According to LDA, 3R-YCuO2 (ε = +2% along [11-20], all other strain components zero) has an energy relative to the unstrained cell of 3.603 meV/atom and a uniaxial stress, positive in tension of 3.831 GPa. According to rVV10, Hf2ZrS2Se4 (space group C2/m) ((001) biaxial strain, ε = -1%) has an energy relative to the unstrained cell of 1.184 meV/atom and a mean in-plane stress, positive in tension of -0.778 GPa. According to r2SCAN+rVV10, Co4P4Se3S (space group R3) has a mean electron effective mass of 4.09 m_e. At the LDA+SOC level, CaPb2SnTe4 (space group P4/mmm) ((001) biaxial strain, ε = +2.4%) (remark: doubtful: the gap is so narrow that the bands may be crossed or inverted) shows a calculated smallest direct gap of 0.198 eV. According to LDA, TiVAl2 (space group P4/mmm) has a density of states within about 0.2 eV of the Fermi level of 0.725 states/eV per atom and a mean Fermi velocity of 3.286 10⁵ m/s. At the r2SCAN level, Ba2ZrS2Se2 (space group I4/mmm) shows a density of 4.757 g/cm³, a mean distance to the nearest neighbour of 2.769 Å, a lattice constant a of 4.993 Å, a lattice constant c of 16.46 Å and a mean distance from the Zr site to its 6 nearest neighbours of 2.569 Å. At the DD-r2SCANH level, Sn2HfSiO8 (space group C2/m) shows a calculated smallest direct gap of 5.493 eV. At the HSE06 level, Sc2AlN3 (space group Pmmm) shows a calculated smallest direct gap of 1.453 eV.